When Al2IrRh (P4/mmm, no. 123) is calculated with DFT (r2SCAN), the D(E) averaged from about 0.2 eV below to about 0.2 eV above E_F is 0.271 states/eV per atom and the mean magnitude of the group velocity on the Fermi surface is 4.644 10⁵ m/s. We ran DFT (LDA) on ordered Sn0.3Ge0.3Si0.4 (Imm2, no. 44) (+1.5% strain along the [010] axis, no transverse cell relaxation) and found that its D(E) averaged from about 0.2 eV below to about 0.2 eV above E_F is 0.065 states/eV per atom, its E(ε) − E(0) is 2.226 meV per atom and its axial stress under uniaxial loading (tensile positive) is 1.881 GPa. When VZr7 (P-6m2, no. 187) is calculated with DFT-PBEsol, the D(E) averaged from about 0.2 eV below to about 0.2 eV above E_F is 0.987 states/eV per atom, the spin polarization ratio near the Fermi energy is 10.13 % and the maximum spin magnetic moment on a single atom is 1.212 Bohr magnetons. When NiPtSi2 (Pmn2_1, no. 31) (uniaxially strained by +1% along [010]) is calculated with DFT-PBEsol, the D(E) averaged from about 0.2 eV below to about 0.2 eV above E_F is 0.263 states/eV per atom, the E(ε) − E(0) is 0.774 meV per atom and the axial stress under uniaxial loading (tensile positive) is 1.809 GPa. We ran DFT (r2SCAN) on ordered Mg0.5Zn0.5 (Pm-3m, no. 221) and found that its D(E) averaged from about 0.2 eV below to about 0.2 eV above E_F is 0.305 states/eV per atom and its mean magnitude of the group velocity on the Fermi surface is 13.33 10⁵ m/s. We ran DFT-PBE on niobium metal (Nb) (Fm-3m, no. 225) and found that its D(E) averaged from about 0.2 eV below to about 0.2 eV above E_F is 1.495 states/eV per atom and its mean magnitude of the group velocity on the Fermi surface is 5.106 10⁵ m/s. When AgBiPtRh (F-43m, no. 216) is calculated with DFT-PBEsol, the D(E) averaged from about 0.2 eV below to about 0.2 eV above E_F is 0.796 states/eV per atom and the mean magnitude of the group velocity on the Fermi surface is 3.581 10⁵ m/s. When GaNi3SbZn3 (Amm2, no. 38) (-2.4% biaxial strain parallel to (001)) is calculated with WC, the D(E) averaged from about 0.2 eV below to about 0.2 eV above E_F is 0.433 states/eV per atom. When a two-dimensional crystal of GaHgSe2 is calculated with DFT (LDA), the D(E) averaged from about 0.2 eV below to about 0.2 eV above E_F is 0.546 states/eV per atom. When CrN2W (Pmm2, no. 25) (uniaxially strained by +1% along [010]) is calculated with DFT-PBE, the D(E) averaged from about 0.2 eV below to about 0.2 eV above E_F is 0.656 states/eV per atom, the mean magnitude of the group velocity on the Fermi surface is 3.249 10⁵ m/s, the E(ε) − E(0) is 1.757 meV per atom and the axial stress under uniaxial loading (tensile positive) is 5.803 GPa. We ran DFT (LDA) on ZrTiSi2 (Pmc21) and found that its D(E) averaged from about 0.2 eV below to about 0.2 eV above E_F is 0.300 states/eV per atom. We ran DFT-PBE on RuFe (Cmmm) and found that its D(E) averaged from about 0.2 eV below to about 0.2 eV above E_F is 1.303 states/eV per atom, its mean magnitude of the group velocity on the Fermi surface is 3.643 10⁵ m/s, its spin polarization ratio near the Fermi energy is 5.65 % and its maximum spin magnetic moment on a single atom is 2.637 Bohr magnetons. We ran DFT (LDA) on monoclinic Cr3Se4 (C2/m, no. 12) (uniaxially strained by -0.8% along [010]) and found that its D(E) averaged from about 0.2 eV below to about 0.2 eV above E_F is 0.328 states/eV per atom, its spin polarization ratio near the Fermi energy is 82.49 % and its maximum spin magnetic moment on a single atom is 3.717 Bohr magnetons. Experimentally, unstrained Cr3Se4 (C2/m) has an ordered moment of 4 μB (for Cr, 4.2 K, Cr I site). When BCNbV (R3m, no. 160) (+3% strain along the [0001] axis, no transverse cell relaxation) is calculated with DFT-PBE, the D(E) averaged from about 0.2 eV below to about 0.2 eV above E_F is 0.510 states/eV per atom, the mean magnitude of the group velocity on the Fermi surface is 3.484 10⁵ m/s, the E(ε) − E(0) is 11.45 meV per atom and the axial stress under uniaxial loading (tensile positive) is 12.02 GPa. When O3ScTi (P3m1, no. 156) (pressure: 5 GPa) is calculated with DFT (r2SCAN), the D(E) averaged from about 0.2 eV below to about 0.2 eV above E_F is 0.404 states/eV per atom, the spin polarization ratio near the Fermi energy is 100 % and the maximum spin magnetic moment on a single atom is 0.886 Bohr magnetons. When Bi2RuFeO6 (R3) (+1% biaxial strain in the (0001) plane) is calculated with DFT (r2SCAN), the D(E) averaged from about 0.2 eV below to about 0.2 eV above E_F is 0.595 states/eV per atom, the spin polarization ratio near the Fermi energy is 3.03 % and the maximum spin magnetic moment on a single atom is 3.928 Bohr magnetons. We ran optB86b-vdW on L12 FePt3 (remark: not the ground state) and found that its D(E) averaged from about 0.2 eV below to about 0.2 eV above E_F is 1.188 states/eV per atom, its mean magnitude of the group velocity on the Fermi surface is 3.063 10⁵ m/s, its spin polarization ratio near the Fermi energy is -38.15 %, its shear modulus (VRH average) is 83.01 GPa, its E_Hill is 223.3 GPa and its elastic stiffness coefficient c11 is 318.9 GPa. We ran DFT-PBEsol on Ge3PdPt3Si (Pm, no. 6) and found that its D(E) averaged from about 0.2 eV below to about 0.2 eV above E_F is 0.245 states/eV per atom. We ran DFT-PBE on RuRh (R-3m) and found that its D(E) averaged from about 0.2 eV below to about 0.2 eV above E_F is 1.076 states/eV per atom and its mean magnitude of the group velocity on the Fermi surface is 5.985 10⁵ m/s. We ran optB86b-vdW on NbTi (Cmmm, no. 65) and found that its D(E) averaged from about 0.2 eV below to about 0.2 eV above E_F is 1.692 states/eV per atom and its mean magnitude of the group velocity on the Fermi surface is 3.655 10⁵ m/s. When Mn2FeCo (Pmm2) (+2% uniaxial strain along [001]) is calculated with DFT (LDA) (remark: doubtful), the D(E) averaged from about 0.2 eV below to about 0.2 eV above E_F is 1.173 states/eV per atom and the mean magnitude of the group velocity on the Fermi surface is 2.705 10⁵ m/s. When FeMnPt (P3m1, no. 156) is calculated with PW91 (remark: not the ground state), the D(E) averaged from about 0.2 eV below to about 0.2 eV above E_F is 1.014 states/eV per atom, the mean magnitude of the group velocity on the Fermi surface is 3.021 10⁵ m/s, the spin polarization ratio near the Fermi energy is 18.08 % and the maximum spin magnetic moment on a single atom is 3.072 Bohr magnetons. When Hg4Sb (R-3m, no. 166) (with the lattice vectors of Hg4As) is calculated with DFT-PBE, the D(E) averaged from about 0.2 eV below to about 0.2 eV above E_F is 0.448 states/eV per atom. We ran DFT (r2SCAN) on ditantalum silicide (Ta2Si) (I4/mcm, no. 140) (+1.5% biaxial strain parallel to (001)) and found that its D(E) averaged from about 0.2 eV below to about 0.2 eV above E_F is 0.539 states/eV per atom.